{"compound": "BrIMg4N2", "space_group": "R-3m", "method": "DFT (PBEsol)", "Θ_D (elastic) [K]": 439.1}
{"compound": "Ca-Sc-Cu-Pb compound CaScCu2Pb2", "space_group": "P-3m1", "system": "(0001) in-plane biaxial strain of +1%", "method": "DFT (PBEsol)", "density of states N(E) averaged over approximately E_F ± 0.2 eV [states/eV per atom]": 0.477, "direction-averaged in-plane stress σ_ip (positive for tension) [GPa]": 1.138}
{"compound": "LuOs2Si2", "space_group": "I4/mmm", "method": "AM05+U", "density of states N(E) averaged over approximately E_F ± 0.4 eV [states/eV per atom]": 0.578}
{"compound": "LiMnCl6 (lithium manganese chloride)", "space_group": "C2/m", "method": "r2SCAN+rVV10", "effective mass of electrons [m₀]": 2.70}
{"compound": "Fr2Rb6TeSe3", "space_group": "Fmm2", "method": "PET-MAD-S 1.6 (machine-learned potential)", "K_0 [GPa]": 14}
{"compound": "Hf-Ta-Cu compound HfTaCu", "space_group": "P4/mmm", "method": "HSE06 hybrid DFT", "calculated E_gap [eV]": 0.0}
{"compound": "K2GaCl5", "space_group": "I4mm", "method": "DFT (PBEsol)", "mean electronic dielectric constant ε_∞": 2.683, "mean long-wavelength refractive index": 1.638, "birefringence Δn (n_e − n_o)": -0.066}
{"compound": "F2HK3", "space_group": "Immm", "method": "r2SCAN+D3(BJ)-ATM", "static dielectric constant ε_0": 6}